With HISS, we obtain for V_O near the SiO2/GaN(1-100) interface (at a depth of 1.5 Å in amorphous SiO2 from interface 1, 2-fold coordinated by Si) (remark: one site in one model; one charge is only metastable; the defect moves or rebonds away from this site; a nearby site is lower; a lower state of another sort isn't counted; the same calculation in HSE06 missed its lab check) an E(+2/+1) − EV, with EV of GaN of 4.89 eV.